Simulation summary

According to ωB97M-V/C-PCM//B3LYP-D4, the aqueous cleavage of the Si-N bond of SiCl(OH)2-NHSiH3 (a cluster model of nitride with leftover Cl) by water (helped by NH3) (3 added explicit waters, c(etchant) = 1 mol/L, along the associative path) (remark: this method missed its lab check) has a G(reactant complex) − G(separated reactants) at 25 °C of 16.4 kJ/mol, a Gibbs activation energy ΔG‡ of TS1 measured from the separate reactants (2 H transfers with formation of the Si-O bond, 25 °C) of 56.9 kJ/mol, a ΔG(INT1, adduct) at 25 °C relative to separated reactants of 5.5 kJ/mol, a relative Gibbs energy of TS2 (hydrogen transfer, 25 °C, separated reactants as zero) of 65.4 kJ/mol, a Gibbs free energy of the second intermediate (adduct) relative to the separated reactants at 25 °C of -7.3 kJ/mol and a Gibbs energy ΔG at 25 °C of transition state 3 (silicon–nitrogen bond cleavage accompanied by hydrogen transfer) referenced to infinitely separated reactants of 14.1 kJ/mol.
According to DD-RSH-CAM, beryllium at the zirconium position (Be_Zr) in HZO (HfZrO₄) (No. 2) (atomically ordered alloy) (remark: this charge state isn't settled) has a distance between Be and its nearest neighbor O in the +2 charge state of 1.56 Å, an off-centre displacement of the Be atom at charge +2 of 1.13 Å, a distance between Be and its nearest neighbor O in the +1 charge state of 1.52 Å, an off-centre displacement of the Be atom at charge +1 of 1.27 Å, a distance between Be and its nearest neighbor O in the -2 charge state of 1.52 Å and an off-centre displacement of the Be atom at charge -2 of 1.07 Å.
According to DFT (r2SCAN), an H-occupied O vacancy in amorphous In-Sn oxide with In:Sn = 1:1 (H sitting 1.76 Å from the Sn it is bonded to, first O neighbour of H at 2.65 Å, defect in the +1 charge state) (remark: a learned potential made the glass; this method's wavenumbers just missed their lab check) has a highest harmonic vibrational frequency of H of 1632 cm^-1 and a q_Bader(H) of -0.40 e.
According to DFT (r2SCAN), Mn substituting for Si at the Σ5 (210)[001] symmetric tilt grain boundary in fluorite NiSi2 (one solute atom per 1.30 nm²) (remark: not checked against measurements; the cut leaves faces that lie above the crystal's plain ones) has an effect of solute on work of separation, per solute atom, Rice-Wang (positive = cohesion-enhancing, negative = embrittling), ground-state solute site on either fracture surface of 0.33 eV, a segregation-induced change in ideal work of fracture per unit area, solute at its most stable site on either fracture surface of 0.04 J/m2 and a ΔE_seg,surf vs substitutional site in bulk NiSi₂, most stable site on either fracture surface, negative if bound of 0.32 eV.
At the r2SCAN+rVV10//rev-vdW-DF2 level, CH2CCH adsorbed on Mo/Si-terminated tetragonal MoSi2(110) (remark: the same calculation in rev-vdW-DF2 missed its lab check) shows a ΔEf [CH₄(g)/H₂(g) reference] of 3.00 eV.
At the DFT-PBEsol level, interstitial Pt in 4H-SiC (P63mc) (4H polytype, neutral) (remark: from a small supercell, whose images affect the defect strongly) shows a d(Pt–C) for the 3rd nearest C atom of 2.18 Å, a Pt–C stretching force constant for the 3rd nearest C atom of 8.1 eV/Å², a separation of platinum from its 2nd nearest neighbouring silicon atom of 2.25 Å, a Pt–Si stretching force constant for the 2nd nearest Si atom of 13.8 eV/Å², a d(Pt–Si) for the 3rd nearest Si atom of 2.29 Å and a Pt–Si stretching force constant for the 3rd nearest Si atom of 11.6 eV/Å².
At the DFT (r2SCAN) level, a pair of substitutional manganese (replacing iridium) and interstitial carbon atoms in iridium (Ir) (No. 225) (supercell of 108 sites, pair distance 4.32 Å, 1 shared host neighbour, C with 6 neighbouring Ir) shows a relaxation volume difference ΔΩ_rel (pair minus sum of isolated defects) of -0.1 Å^3, a max. displacement of a matrix atom of 0.13 Å, a net Bader charge of manganese of 0.99 e, a minimum Mn-Ir distance of 2.64 Å, a Mn off-site displacement of 0.02 Å and a net Bader charge of carbon of -0.61 e.
According to r2SCAN ΔSCF on r2SCAN+rVV10 geometries, a C atom (in C12H21O5Ti; bonded to 3 H and O; one of 2 alike) of the adsorbed product of the step O-Ti(C5Me5)(OMe)2* + O3 → O-Ti(OMe)2(C5Me5O3)* (earlier: Ti(C5Me5)(OMe)3 binds at O-H and loses OMe as MeOH) on (101) face of alpha-cristobalite SiO₂ carrying 4.9 hydroxyls per square nanometre as single silanols (adsorbate coverage of 0.61 per nm²) (remark: its lab check passed, but had no case like this; the product may have lower forms) has a C 1s core ionization energy (relative to the vacuum level of the surface with no adsorbate, calibrated using one experimental peak) of 291.83 eV.